First-principles data

Q: What does LDA give for the (001) epsilon-FeSi-type NiSi surface (thickness t = 4.5 Å)?
A: The electronic DOS in a window of about ±0.2 eV centered on the Fermi energy is 0.413 states/eV per atom.

Task: estimate the revPBE result for the (100) α-PbO2-type GeO₂ surface in Pbcn (thickness t = 6.6 Å) (remark: doubtful: it includes the strain energy of another functional's geometry).
Answer: surface energy 1.13 J/m^2

Q: What does GGA-PBE give for ordered Hg₀.₈Zn₀.₂S in R3m?
A: The atomic volume is 25.5 A^3/atom.

Q: What does GGA-PBEsol give for Ag2 Ga2 Mg4 S5 Se3 in P1?
A: The ΔH_mix relative to AgMg₂GaS₄ (Pmn21) and AgMg₂GaSe₄ (Pmn21) is 1.585 meV per atom.

Task: estimate the MACE-MPA-0 (machine-learned potential) result for ordered ZnTe₀.₂₅Se₀.₇₅ in P4̄3m.
Answer: Hill shear modulus 23.65 GPa, E_Hill 61.72 GPa, second-order elastic constant C11 72.02 GPa, second-order elastic constant C12 43.05 GPa, second-order elastic constant C44 32.86 GPa and Voigt-Reuss-Hill Poisson ratio ν_VRH 0.305

Q: What does PBE+D3(BJ) give for Re2 S4 Se3 Te1 W2 in Pm?
A: The atomic volume is 19.0 A^3/atom.

Task: estimate the GGA-PBE result for the neutral Rh vacancy in Al2 Rh1 in P4/mmm (Al-rich case, periodic cell with 24 atoms).
Answer: formation energy E_f 0.72 eV

Task: estimate the GGA-PBE result for Se substituting for As in CuAu-I ordered InGaAs2 in P-4m2 (1 in 16).
Answer: a-axis length 4.234 Å, lattice constant c 6.010 Å, mean dopant–neighbour distance over the 4 closest atoms 2.699 Å and volume change per atom 1.148 %

Q: What does PBE+D3(BJ) give for ordered Hf₀.₅Ti₀.₅Se₂ in C2/m?
A: The average spacing between adjacent layers is 5.970 Å.

Task: estimate the GGA-PBEsol result for the (112̄0) C1 Hf1 N1 Ta1 surface in R3m (thickness t = 6.3 Å).
Answer: electron work function 3.76 eV

Q: What does rev-vdW-DF2 give for Nb1 Se4 W1 in C2/m (remark: doubtful)?
A: The electronic DOS in a window of about ±0.4 eV centered on the Fermi energy is 0.461 states/eV per atom.

Q: What does r²SCAN+D3(BJ) give for the (010) La3 Lu1 O6 surface in Cm (thickness t = 3.8 Å)?
A: The ionization potential is 4.33 eV.